{"compound": "BaIr2In5(100) slab", "space_group": "Immm, no. 71", "system": "10.9 Å thick film", "method": "PET-MAD-S 1.6 (machine-learned potential)", "surface energy σ [J/m^2]": 0.96}
{"compound": "NiSeS(001) slab", "space_group": "P213, no. 198", "system": "8.5 Å thick film", "method": "r²SCAN", "surface energy σ [J/m^2]": 0.29}
{"compound": "Y3Sn7(100) slab", "space_group": "Cmmm, no. 65", "system": "8.7 Å thick film", "method": "LDA", "remark": "doubtful: it includes the strain energy of another functional's geometry", "surface energy σ [J/m^2]": 0.95}
{"compound": "PuRu(110) slab", "space_group": "Pm-3m, no. 221", "system": "11.7 Å thick film", "method": "GGA-PBEsol", "remark": "doubtful", "surface energy σ [J/m^2]": 1.35}
{"compound": "Cs2MnCl6", "space_group": "Fm-3m", "system": "(110) surface, 3.6 Å film", "method": "WC", "remark": "doubtful: it includes the strain energy of another functional's geometry", "surface energy σ [J/m^2]": 0.16}
{"compound": "MgCu2SiS2Se2(110) slab", "space_group": "Fmm2, no. 42", "system": "8.3 Å thick film", "method": "HSE", "surface energy σ [J/m^2]": 0.70}
{"compound": "Ni4Si", "space_group": "I4/m", "system": "(110) surface, 15.3 Å film", "method": "r²SCAN", "surface energy σ [J/m^2]": 2.66}
{"compound": "RhCo3", "space_group": "P63/mmc", "system": "(0001) surface, 4.1 Å film", "method": "PBEsol+SOC", "surface energy σ [J/m^2]": 2.32}
{"compound": "Nb3Se4(0001) slab", "space_group": "P63/m, no. 176", "system": "8.6 Å thick film", "method": "vdW-DF-C09", "remark": "doubtful: it includes the strain energy of another functional's geometry", "surface energy σ [J/m^2]": 1.36}
{"compound": "La2Sc2Ge2N(100) slab", "space_group": "I4/mmm, no. 139", "system": "6.5 Å thick film", "method": "GGA-PBEsol", "surface energy σ [J/m^2]": 1.47}
{"compound": "Cr5Fe3(010) slab", "space_group": "Cmmm, no. 65", "system": "9.9 Å thick film", "method": "r2SCAN+rVV10", "remark": "doubtful: the reference from which the result counts may be unsound", "surface energy σ [J/m^2]": 2.47}
{"compound": "CrB-type NiB(001) slab", "system": "7.4 Å thick film", "method": "r²SCAN", "surface energy σ [J/m^2]": 2.70}